| crystal | case | functional | remark | result |
|---|---|---|---|---|
| N on O's site near the interface of SiO2 on the polar faces of Al0.25Ga0.75N | 5.5 Å into the amorphous SiO2 from interface 2, the N face, (000-1), of Al0.25Ga0.75N against SiO2, at a site bonded to 2 Si | HSE06 | one site in one model; its depth differs with its charge; this method missed its lab check | (0/-1) charge transition level above the VBM of Al₀.₂₅Ga₀.₇₅N 2.73 eV; trap depth below the Al₀.₂₅Ga₀.₇₅N conduction band edge, 0/-1 transition 0.99 eV; thermodynamic charge-state transition energy (0/-1) measured from the valence band top of amorphous SiO₂ 3.56 eV; separation between the amorphous SiO₂ conduction-band edge and the 0/-1 trap level, EC − Et 3.91 eV |
| substitutional N on the O site near the interface of Al₂O₃ on Al₀.₂₅Ga₀.₇₅N(0001) | depth 4.7 Å in a-Al₂O₃ from interface 1 with the Ga face (0001) of Al₀.₂₅Ga₀.₇₅N, site with 3 Al neighbours | HISS | one site in one model; one charge is only metastable; the glass itself may hold the carrier; includes a wider rearrangement of the stack; the same calculation in HSE06 missed its lab check | (+3/+2) charge transition level above the VBM of Al₀.₂₅Ga₀.₇₅N -0.29 eV |
| Ga on Si's site near the interface of Si3N4 on the polar faces of Al0.25Ga0.75N | 2.8 Å into the amorphous Si3N4 from interface 2, the N face, (000-1), of Al0.25Ga0.75N against Si3N4, at a site bonded to 4 N | HSE06 | one site in one model; involves a charge at which the stack's own anions bond to each other; not converged with the cell's size; this method missed its lab check | (+1/-1) charge transition level above the VBM of Al₀.₂₅Ga₀.₇₅N 1.84 eV; trap depth below the Al₀.₂₅Ga₀.₇₅N conduction band edge, +1/-1 transition 1.88 eV; thermodynamic charge-state transition energy (+1/-1) measured from the valence band top of amorphous Si₃N₄ 1.24 eV; separation between the amorphous Si₃N₄ conduction-band edge and the +1/-1 trap level, EC − Et 3.21 eV |